First-principles data

Crystal; System; Theory; Remark; Apparent activation energy relative to the separated reactants [eV]; Activation barrier relative to the adsorbed state [eV]; ΔETS = ETS(with inhibitor) − ETS(without inhibitor), best site on each surface [eV]
bare Cu(111); "reaction RuO4 → RuO3* + O* at a full inhibitor layer of hexafluoroacetylacetone (enol) (bound by Hhfac → C5HO2F6* + ½ H2; 2.7 per nm²), 1.48 nm² cell"; r2SCAN+rVV10; "not checked against measurements; an unconfirmed saddle; the inhibitors move aside, over an unknown barrier"; -2.79; 0.95; 0.02
a-Si3N4 slab terminated by NH2 (4.3 nm⁻²) and NH (4.3 nm⁻²); "reaction Mo(CO)6 → MoC6O6(NH2)* (in which the surface's Si-N bond parts, with what it took from the surface in brackets) at a full inhibitor layer of benzotriazole (bound by benzotriazole + NH2* → C6H4N3* + NH3; 3.4 per nm²), less one molecule per cell,, 1.16 nm² cell"; optB88-vdW//r2SCAN+rVV10; "not checked against measurements; from a constrained structure, not a true saddle; its edge-sharing tetrahedra may be unusually reactive; one patch of a glass that a learned potential made; the slab has a lower form"; 2.81; 3.70; 1.91